HfPd4Zn5 in P4/mmm / N12 (remark: doubtful: it includes the strain energy of another functional's geometry) / formation energy -0.5 eV atom⁻¹
hexagonal ordered Hf2Se0.5S0.5 in P-6m2, P incorporated on the S sublattice, 1/4 substitution / MACE-MPA-0 (machine-learned potential) / substitutional energy 0.6 eV
monoclinic Cd3ZnSe3Te (010) in Cm, film thickness 6.4 Å / r²SCAN / electron affinity (EA) 3.7 eV
monoclinic YAgSn2S4 in P2/m / TPSS (remark: doubtful: it includes the strain energy of another functional's geometry) / formation energy -0.9 eV atom⁻¹
hexagonal SrPt3Si2 in P6/mmm / r²SCAN / mean density of states in a window of roughly ±0.4 eV centred on E_F 0.449 states/eV per atom
tetragonal Mn2GeSe4 (101) in I-42m, film thickness 15.2 Å / HSE06 (remark: not the ground state) / maximum spin magnetic moment on a single atom 4.513 μB
monoclinic ordered Sc0.2In0.8N in Cm / r²SCAN (remark: doubtful) / directionally averaged hole effective mass (harmonic mean) 0.364 m_0
orthorhombic SrLaAgSTe2 (010) in Cmcm, film thickness 7.2 Å / HISS / calculated energy gap 2.2 eV
Ti2Au3 in P4/nmm, (100) surface, 8.4 Å film / PBEsol / magnetic moment per atom 0.1 μB per atom
WMoCrC3 in P3m1, (11-20) surface, 4.3 Å film / MACE-MPA-0 (machine-learned potential) / surface energy γ 3.1 J m-2
rhombohedral LaPdCuGa (11-20) in R3m, film thickness 8.7 Å / r²SCAN / surface energy γ 1.2 J m-2
monoclinic AuGaS2 in Cc / HSE06 / calculated largest gap near E_F 2.356 eV / calculated highest occupied to lowest unoccupied eigenvalue gap 2.356 eV